4H-silicon carbide, nearest-neighbor Cl$_{C}$–Si$_{C}$ pair, 4H polytype, charge +2, spin 1/2, on the hexagonal site of C and the quasi-cubic site of C, about Cs symmetry, nucleus: C with 4 Si at 1.87 to 1.89 Å, 4.38 Å from the atom with the most spin | PBEsol on HSE06 geometries | isotropic ¹³C hyperfine coupling constant 21.8 MHz | axial component b of the carbon-13 hyperfine tensor (A∥ = a + 2b) 1.44 MHz | atomic spin population (Voronoi partitioning) 0.015 electrons